First-principles data

| compound | symmetry | case | theory | remark | result |
|---|---|---|---|---|---|
| Ba₂As | I4/mmm | - | PET-MAD-S 1.6 (machine-learned potential) | - | minimum optical phonon frequency ω_min at the Γ point (imaginary modes negative) 30.72 cm⁻¹ |
| ordered SrNiSi₂.₅Ge₀.₅ | Amm2 | pressure: 2 GPa | DFT-PBEsol | - | minimum optical phonon frequency ω_min at the Γ point (imaginary modes negative) 112.1 cm⁻¹ |
| RbBrF₂ | R3̄m | biaxially strained by -0.75% in the (0001) plane | SevenNet-l3i5 (machine-learned potential) | doubtful: it relaxed to a cell whose proportions differ from the given one's by over 8% | minimum optical phonon frequency ω_min at the Γ point (imaginary modes negative) 56.54 cm⁻¹ |
| AgHg₂InS₄ | I4̄2m | +2% strain applied along the [001] axis | DFT-r2SCAN | - | minimum optical phonon frequency ω_min at the Γ point (imaginary modes negative) 25.66 cm⁻¹ |
| Tl₂SnMg₂Te₄ | C2/m | - | DFT-HSE06 | - | minimum optical phonon frequency ω_min at the Γ point (imaginary modes negative) 21.00 cm⁻¹ |
| BaZnTe₂O₇ | Ama2 | biaxially strained by -2% in the (001) plane | MACE-MPA-0 (machine-learned potential) | - | minimum optical phonon frequency ω_min at the Γ point (imaginary modes negative) 40.37 cm⁻¹ |
| Be4Se3O | P-43m | +2% uniaxial strain along [110] | DFT (LDA) | - | minimum optical phonon frequency ω_min at the Γ point (imaginary modes negative) 145.1 cm⁻¹; mean electronic dielectric constant ε_∞ 6.151; long-wavelength index of refraction (isotropic average) 2.480 |
| CsYS₂O₈ | P3̄m1 | - | DFT-r2SCAN | - | minimum optical phonon frequency ω_min at the Γ point (imaginary modes negative) -56.33 cm⁻¹; mean electronic dielectric constant ε_∞ 2.318; long-wavelength index of refraction (isotropic average) 1.523; Δn (n_e − n_o) -0.017 |
| Mo₂N | R3̄m | - | DFT-HSE06 | - | minimum optical phonon frequency ω_min at the Γ point (imaginary modes negative) 131.4 cm⁻¹ |
| MoAs₂ | C2/m | (001)-plane biaxial strain: +1.6%, cell clamped out of plane | DFT-PBEsol | - | minimum optical phonon frequency ω_min at the Γ point (imaginary modes negative) 133.8 cm⁻¹ |
| La₂LuAlO₆ | P2₁/c | - | DFT-r2SCAN | - | minimum optical phonon frequency ω_min at the Γ point (imaginary modes negative) 86.38 cm⁻¹; mean electronic dielectric constant ε_∞ 4.404; long-wavelength index of refraction (isotropic average) 2.099 |
| AgCuIn₂Bi₂ | F222 | - | PET-MAD-S 1.6 (machine-learned potential) | - | minimum optical phonon frequency ω_min at the Γ point (imaginary modes negative) 29.77 cm⁻¹ |
| Ag2CuPS4 | I-4 | - | PET-OMAD-S (machine-learned potential) | - | minimum optical phonon frequency ω_min at the Γ point (imaginary modes negative) 30.64 cm⁻¹ |
| ordered Mg₀.₄Cd₀.₆S₀.₈Se₀.₂ | R3m | (101̄0)-plane biaxial strain: +1.5%, cell clamped out of plane | DFT-PBEsol | - | minimum optical phonon frequency ω_min at the Γ point (imaginary modes negative) 27.94 cm⁻¹ |
| double perovskite Sr₂AlTaO₆ | - | - | r2SCAN+D3(BJ) | - | minimum optical phonon frequency ω_min at the Γ point (imaginary modes negative) 41.90 cm⁻¹; mean electronic dielectric constant ε_∞ 4.019; long-wavelength index of refraction (isotropic average) 2.005; Δn (n_e − n_o) 0.000 |
| W₂NiAl₃ | R3̄m | -4.5% strain applied along the [0001] axis | EAM (force field) | doubtful: it relaxed to a cell whose proportions differ from the given one's by over 8% | minimum optical phonon frequency ω_min at the Γ point (imaginary modes negative) 52.82 cm⁻¹ |
| ordered Ga₀.₅Al₀.₅N | P4̄m2 | pressure: 5 GPa | DFT-r2SCAN | - | minimum optical phonon frequency ω_min at the Γ point (imaginary modes negative) 178.0 cm⁻¹; average κ_L at 300 K 128.9 W/mK; κ_lat ⊥ c at 300 K 150.1 W/mK; κ_ph ∥ c at 300 K 86.55 W/mK; orientation-averaged phonon thermal conductivity at 300 K for isotopically pure material 140.2 W/mK |
| rock-salt TiC | Fm3̄m | -1.5% strain applied along the [001] axis | MEAM (force field) | - | minimum optical phonon frequency ω_min at the Γ point (imaginary modes negative) 676.6 cm⁻¹ |
| HfPbGe₂O₈ | Cmm2 | - | DFT-PBEsol | - | minimum optical phonon frequency ω_min at the Γ point (imaginary modes negative) 85.61 cm⁻¹ |
| BeZn4S3Te2 | R3m | - | PET-OMat-S (machine-learned potential) | - | minimum optical phonon frequency ω_min at the Γ point (imaginary modes negative) 32.49 cm⁻¹ |
| Ir₂Te | P6₃/mmc | - | MACE-MPA-0 (machine-learned potential) | doubtful: it relaxed to a cell whose proportions differ from the given one's by over 8% | minimum optical phonon frequency ω_min at the Γ point (imaginary modes negative) 50.75 cm⁻¹ |
| BaPtAl₃ | I4mm | - | DFT-HSE06 | - | minimum optical phonon frequency ω_min at the Γ point (imaginary modes negative) 86.06 cm⁻¹ |
| GaAlB2N4 | Amm2 | - | DFT-PBEsol | - | minimum optical phonon frequency ω_min at the Γ point (imaginary modes negative) 196.6 cm⁻¹; mean electronic dielectric constant ε_∞ 5.173; long-wavelength index of refraction (isotropic average) 2.274 |
| TiGeO₄ | I4₁/a | - | DFT-r2SCAN | - | minimum optical phonon frequency ω_min at the Γ point (imaginary modes negative) 137.8 cm⁻¹ |